Calculated properties

According to BLYP, Ta2TiC3 (Immm, orthorhombic) has a DOS near E_F (about ±0.2 eV) of 0.316 states/eV per atom.
At the DFT (LDA) level, the (11-20) surface of Mo2N (R-3m) (4.4 Å film) shows a DOS near E_F (about ±0.2 eV) of 0.788 states/eV per atom.
According to DFT-PBEsol, CoNiGeSi(100) surface (P2_1, monoclinic) (9.0 Å thick film) has a DOS near E_F (about ±0.2 eV) of 0.531 states/eV per atom.
According to DFT-PBEsol, a (101) thin film of Th2Al (slab thickness of about 9 Å) has a DOS near E_F (about ±0.2 eV) of 1.205 states/eV per atom.
According to DFT-PBE, PtTe2 (P-3m1, trigonal) has a DOS near E_F (about ±0.2 eV) of 0.426 states/eV per atom.
At the DFT-PBEsol level, the (0001) surface of In (R-3m) (14.2 Å film) shows a DOS near E_F (about ±0.2 eV) of 0.498 states/eV per atom.
According to DFT-PBE, CoB(100) surface (Pnma, orthorhombic) (5.1 Å thick film) (remark: doubtful) has a DOS near E_F (about ±0.2 eV) of 0.771 states/eV per atom.
At the DFT-PBE level, the (110) surface of FeAl (Pm-3m) (16.3 Å film) shows a DOS near E_F (about ±0.2 eV) of 1.036 states/eV per atom, a spin polarization around the Fermi energy of -58.13 % and a maximum local spin moment of 1.988 μB.
According to DFT-r2SCAN, hcp Ru(0001) surface (10.7 Å thick film) has a DOS near E_F (about ±0.2 eV) of 1.106 states/eV per atom.
At the DFT-r2SCAN level, the (010) surface of CoNiCuAl3 (Amm2) (8.2 Å film) shows a DOS near E_F (about ±0.2 eV) of 0.450 states/eV per atom.
According to DFT-PBEsol, NbPt2 (Immm, orthorhombic) has a DOS near E_F (about ±0.2 eV) of 0.529 states/eV per atom and an average Fermi velocity of 6.286 10⁵ m/s.
At the DFT-PBEsol level, MnAu2(110) surface (I4/mmm, tetragonal) (11.8 Å thick film) shows a DOS near E_F (about ±0.2 eV) of 0.452 states/eV per atom, a spin polarization around the Fermi energy of -23.82 % and a maximum local spin moment of 3.879 μB.
According to DFT-PBEsol, ordered W0.5Mo0.5Si2(110) surface (Cmme, orthorhombic) (3.9 Å thick film) has a DOS near E_F (about ±0.2 eV) of 0.521 states/eV per atom.
At the revPBE level, VPt3(111) surface (Pm-3m, cubic) (6.7 Å thick film) shows a DOS near E_F (about ±0.2 eV) of 1.236 states/eV per atom, a spin polarization around the Fermi energy of 47.02 % and a maximum local spin moment of 1.306 μB.
At the r2SCAN+rVV10 level, Ti3Sn(001) surface (Cmcm, orthorhombic) (9.4 Å thick film) shows a DOS near E_F (about ±0.2 eV) of 1.246 states/eV per atom.
According to WC, FeCoNi(100) surface (I4mm, tetragonal) (6.1 Å thick film) has a DOS near E_F (about ±0.2 eV) of 0.983 states/eV per atom, a spin polarization around the Fermi energy of -67.11 % and a maximum local spin moment of 3.006 μB.
At the DFT-PBEsol level, a sheet of CuSnO2 (P4mm) (1 layer) (remark: doubtful) shows a DOS near E_F (about ±0.2 eV) of 0.290 states/eV per atom.
At the DFT-PBE level, a (010) thin film of PtNiSi2 (around 12 Å in thickness, indices relative to the ordered structure's axes, outermost Pt exchanged for Ir) shows a DOS near E_F (about ±0.2 eV) of 0.360 states/eV per atom.
At the DFT-PBEsol level, TaNbAsP(010) surface (Imm2, orthorhombic) (6.8 Å thick film) (remark: doubtful) shows a DOS near E_F (about ±0.2 eV) of 0.470 states/eV per atom.
At the DFT (LDA) level, the (001) surface of MgCuAs (P4/nmm) (6.3 Å film) (remark: doubtful) shows a DOS near E_F (about ±0.2 eV) of 0.070 states/eV per atom.
At the DFT-PBE level, RuMo(11-20) surface (R-3m, rhombohedral) (6.9 Å thick film) shows a DOS near E_F (about ±0.2 eV) of 1.199 states/eV per atom.
At the DFT-PBE level, Ir3Rh(100) surface (I4/mmm, tetragonal) (3.8 Å thick film) shows a DOS near E_F (about ±0.2 eV) of 2.037 states/eV per atom.
At the DFT-PBEsol level, TiVSi4(010) surface (P2_1/m, monoclinic) (7.1 Å thick film) shows a DOS near E_F (about ±0.2 eV) of 0.551 states/eV per atom.
According to DFT-PBEsol, the (10-10) surface of Hf2CN (P-3m1) (11.0 Å film) has a DOS near E_F (about ±0.2 eV) of 0.495 states/eV per atom.